Calculated properties

At the r2SCAN+rVV10 level, a short-circuited Mo(110)/Hf0.5Zr0.5O2(001)/Mo(110) capacitor with a polar Pca2_1 film (8 cation planes thick, ordered alloy, bcc Mo strained to fit the film, abrupt single-domain model, polarization counted from cubic fluorite, with 1/2 H added for each outermost cation at its top interface, polarized away from the top interface, at the interface that the polarization points toward) (remark: not checked against measurements; the film reconstructed here) shows a number of contacts per unit area between film Zr and electrode Mo atoms of 13.9 per nm², a smallest interatomic separation between film-side Zr and electrode-side Mo of 2.79 Å and an average Zr(film)–Mo(electrode) contact distance of 3.18 Å.